Computed values

* NF3 adsorbed on a free monolayer of WSe2, coverage 0.66 per nm², intact: rev-vdW-DF2//r2SCAN+rVV10 (remark: not checked against measurements) adsorbate binding energy E_b (more negative = stronger binding) -0.14 eV
* RuH2(PF3)4 adsorbed on Ru(0001) precovered with 10.1 H per nm², 1.59 nm² cell: optB88-vdW//rev-vdW-DF2 (remark: the same calculation in rev-vdW-DF2 missed its lab check on clean surfaces; an adsorbed state may be short-lived; it may split as it lands; the search may have missed a lower arrangement of the layer) adsorption energy ΔE_ads (exothermic negative) -0.79 eV
* atomic Cl adsorbed on Si-terminated IrSi(011) (axes b < a < c) precovered with 8.9 Cl per nm², 1.57 nm² cell: RPBE//rev-vdW-DF2 (remark: the same calculation in rev-vdW-DF2 missed its lab check on clean surfaces) adsorption energy ΔE_ads (exothermic negative) -1.77 eV, ΔE_ads relative to the clean surface (positive = weaker adsorption) 1.53 eV
* MoOBr₄(ads) on Mo₅Si₃(110) with Si termination: optB88-vdW//rev-vdW-DF2 (remark: the same calculation in rev-vdW-DF2 missed its lab check) adsorption energy ΔE_ads (exothermic negative) -3.76 eV, E_f (vs. Mo(s), HBr(g), H₂O(g), H₂(g)) -5.17 eV
* Al(CH₃)₂Cl adsorbed on the Al-terminated (001) face of θ-CuAl₂ after iodine preadsorption to 6.8 atoms per nm², 1.46 nm² cell: rev-vdW-DF2 (remark: this method missed its lab check on clean surfaces) adsorption energy ΔE_ads (exothermic negative) -0.58 eV
* B₂H₆ on bare La₂O₃(0001) in its hexagonal polymorph, coverage 0.83 per nm², intact: ωB97M-V//r2SCAN+rVV10 (remark: not checked against measurements; at best metastable, as a reacted form is lower in r2SCAN+rVV10) adsorbate binding energy E_b (more negative = stronger binding) -0.38 eV
* Al(N(CH3)2)3 adsorbed on Al-terminated RuAl(100) precovered with 1.9 (EtCp) per nm², 1.61 nm² cell: r2SCAN+rVV10//rev-vdW-DF2 (remark: the same calculation in rev-vdW-DF2 missed its lab check on clean surfaces; the layer rearranges into a higher form than its reference, and a lower one may exist; the layer has a lower arrangement that the search missed; the search may have missed a lower arrangement of the layer) adsorption energy ΔE_ads (exothermic negative) -2.33 eV, ΔE_ads relative to the clean surface (positive = weaker adsorption) 0.79 eV
* zinc-blende ZnS(110) with one H₂S per top-layer Zn, one in three split into SH and H, with adsorbed SiH₂Cl₂, coverage 0.82 per nm², intact: ωB97M-V//r2SCAN+rVV10 (remark: not checked against measurements) adsorbate binding energy E_b (more negative = stronger binding) -0.51 eV
* SiH₂I₂ on Ni-terminated δ-Ni₂Si(100) (b < a < c setting) with 5.7 I nm⁻² preadsorbed, 1.05 nm² cell: RPBE//rev-vdW-DF2 (remark: the same calculation in rev-vdW-DF2 missed its lab check on clean surfaces; an adsorbed state may be short-lived) adsorption energy ΔE_ads (exothermic negative) 0.86 eV
* CH₄ precursor or reactant on an unpassivated monoclinic ZrO₂(001) surface, coverage 0.93 per nm², intact: ωB97M-V//r2SCAN+rVV10 (remark: the surface is metastable, as it has a lower form) adsorbate binding energy E_b (more negative = stronger binding) -0.28 eV
* F₂ on amorphous HfO₂ bearing 6.7 nm⁻² F, coverage 0.84 per nm², intact: ωB97M-V//r2SCAN+rVV10 (remark: not checked against measurements; partly dissociated, with a bond stretched by over 18%; one small patch, and a learned potential made the glass; the surface is metastable, as it has a lower form; at best metastable, as a reacted form is lower in r2SCAN+rVV10) adsorbate binding energy E_b (more negative = stronger binding) 0.49 eV
* adsorbed NH₃ on Ir(211) (cyclopentadienyl precoverage 1.6 nm⁻²), 1.82 nm² cell: r2SCAN+rVV10//rev-vdW-DF2 (remark: the same calculation in rev-vdW-DF2 missed its lab check on clean surfaces) adsorption energy ΔE_ads (exothermic negative) -1.35 eV
* Pt(MeCp)Me3 adsorbed on Si(100)-(2×1), with one NH2 and one H on each dimer, and every NH2 on the same side of the row, coverage 0.85 per nm², intact: r2SCAN+rVV10 (remark: not checked against measurements) adsorbate binding energy E_b (more negative = stronger binding) -0.67 eV
* NH2 adsorbed on bare RuO2(110), coverage 0.85 per nm², intact: rev-vdW-DF2 (remark: the same calculation in r2SCAN+rVV10 missed its lab check) adsorbate binding energy E_b (more negative = stronger binding) -2.78 eV
* H₂O₂ adsorbed at the hydroxylated (111) facet of bixbyite-structured In₂O₃ bearing 3.4 bridging OH groups per nm², coverage 0.56 per nm², intact: rev-vdW-DF2//r2SCAN+rVV10 (remark: not checked against measurements) adsorbate binding energy E_b (more negative = stronger binding) -1.32 eV
* CO adsorbed on Rh(111) precovered with 11.9 O per nm², 1.01 nm² cell: rev-vdW-DF2 (remark: this method missed its lab check on clean surfaces) adsorption energy ΔE_ads (exothermic negative) -1.47 eV, ΔE_ads relative to the clean surface (positive = weaker adsorption) 0.63 eV
* AlI3 adsorbed on Al/Ni-terminated NiAl(110) precovered with 1.2 iPr-dad per nm², 1.64 nm² cell, iPr-dad: 1,4-diisopropyl-1,4-diazabutadiene: r2SCAN+rVV10//rev-vdW-DF2 (remark: the same calculation in rev-vdW-DF2 missed its lab check on clean surfaces; an adsorbed state may be short-lived) adsorption energy ΔE_ads (exothermic negative) -2.50 eV
* MoO₂F₂ on Zn-precovered Mo(110) (14.3 Zn/nm²), 1.12 nm² cell: optB88-vdW//rev-vdW-DF2 (remark: the same calculation in rev-vdW-DF2 missed its lab check on clean surfaces) adsorption energy ΔE_ads (exothermic negative) -1.25 eV
* CO precursor or reactant on an unpassivated monoclinic WO₃(001) surface, coverage 0.92 per nm², intact: HSE06-D3//r2SCAN+rVV10 adsorbate binding energy E_b (more negative = stronger binding) -0.55 eV
* surface-bound cyclo-CH(SiH₃)CHCHCHCH on Si-terminated, (210)-oriented HfSi (unit cell with b < c < a): r2SCAN+rVV10//rev-vdW-DF2 (remark: the same calculation in rev-vdW-DF2 missed its lab check) adsorption energy ΔE_ads (exothermic negative) -2.07 eV, energy of formation from SiH₄(g), CH₄(g) and H₂(g) 4.69 eV
* SiI₃N(CH₃)₂ surface species on C54-TiSi₂(131) with Si and Ti in the outermost layer (axis lengths a < b < c): RPBE//rev-vdW-DF2 (remark: the same calculation in rev-vdW-DF2 missed its lab check; an adsorbed state has a lower form, perhaps behind a barrier; some starts fell apart, so it may be short-lived) adsorption energy ΔE_ads (exothermic negative) -0.38 eV, formation energy with respect to gaseous CH₄, NH₃, SiH₄, HI and H₂ -0.16 eV
* Mo(N(CH3)2)4 adsorbed on Si-terminated tetragonal MoSi2(112): optB88-vdW//rev-vdW-DF2 (remark: the same calculation in rev-vdW-DF2 missed its lab check; some starts fell apart, so it may be short-lived) adsorption energy ΔE_ads (exothermic negative) -3.19 eV, E_f (vs. Mo(s), CH₄(g), NH₃(g), H₂(g)) 5.64 eV
* EtOH adsorbed on β-Si3N4(0001) with 6.0 Cl and 6.0 NH per nm², coverage 0.67 per nm², intact: RPBE-D3//r2SCAN+rVV10 (remark: not checked against measurements; at best metastable, as a reacted form is lower in r2SCAN+rVV10) adsorbate binding energy E_b (more negative = stronger binding) -0.25 eV
* SiH₃Br–ScSi(010) adsorption system (scandium/silicon surface termination, Miller indices in the c < a < b setting): rev-vdW-DF2 (remark: this method missed its lab check; some starts fell apart, so it may be short-lived) adsorption energy ΔE_ads (exothermic negative) -1.71 eV, energy of formation from SiH₄(g), HBr(g) and H₂(g) -2.45 eV
* CF₂ adsorbed on Cu(100) with 0.5 ML Cl in fourfold hollow sites, c(2×2), coverage 0.99 per nm², intact: rev-vdW-DF2 (remark: not checked against measurements; a bond of the surface opens) adsorbate binding energy E_b (more negative = stronger binding) -0.29 eV
* InMe3 adsorbed on bare anatase TiO2(001), coverage 0.78 per nm², intact: r2SCAN+rVV10 (remark: not checked against measurements; partly dissociated, with a bond stretched by over 18%; the real surface's reconstruction is left out; the surface is metastable, as it has a lower form; at best metastable, as a reacted form is lower in r2SCAN+rVV10; a bond of the surface opens) adsorbate binding energy E_b (more negative = stronger binding) -1.91 eV
* SiH₄ on Si-terminated TaSi₂(101̄2) with 7.9 preadsorbed CH₃O per nm², 1.53 nm² cell: RPBE//rev-vdW-DF2 (remark: the same calculation in rev-vdW-DF2 missed its lab check on clean surfaces; the surface itself rearranges; the layer rearranges into a lower form than its reference; an adsorbed state may be short-lived; it may split as it lands; the layer has a lower arrangement that the search missed; the search may have missed a lower arrangement of the layer; may include a further rebuilding of the surface) adsorption energy ΔE_ads (exothermic negative) 0.12 eV
* H₂ on the bare GaAs(110) surface, coverage 0.74 per nm², intact: RPBE-D3//r2SCAN+rVV10 (remark: the same calculation in r2SCAN+rVV10 missed its lab check) adsorbate binding energy E_b (more negative = stronger binding) -0.07 eV
* Si₃H₈ on MnP-type RhSi(011) (axes b < a < c), Si termination, precovered with 7.6 Cl per nm², 1.58 nm² cell: RPBE//rev-vdW-DF2 (remark: the same calculation in rev-vdW-DF2 missed its lab check on clean surfaces; an adsorbed state may be short-lived) adsorption energy ΔE_ads (exothermic negative) 0.20 eV
* SiH₂I₂-adsorbed slab of hydroxylated β-Ga₂O₃(010) with 5.8 terminal OH and 5.8 bridging OH per nm², coverage 0.73 per nm², intact: rev-vdW-DF2//r2SCAN+rVV10 (remark: not checked against measurements; at best metastable, as a reacted form is lower in r2SCAN+rVV10) adsorbate binding energy E_b (more negative = stronger binding) -0.56 eV
* W(NtBu)2(NMe2)2 adsorbed on hydroxylated rutile SnO2(110), with 4.7 terminal OH and 4.7 bridging OH per nm², coverage 0.58 per nm², intact: HSE06-D3//r2SCAN+rVV10 (remark: not checked against measurements; the gap nearly closes, so it's sensitive to the cell and method; depends on the slab's thickness; at best metastable, as a reacted form is lower in r2SCAN+rVV10) adsorbate binding energy E_b (more negative = stronger binding) -1.00 eV
* OH–graphite(0001) adsorption system, coverage 0.77 per nm², intact: RPBE-D3//r2SCAN+rVV10 (remark: not checked against measurements) adsorbate binding energy E_b (more negative = stronger binding) -0.58 eV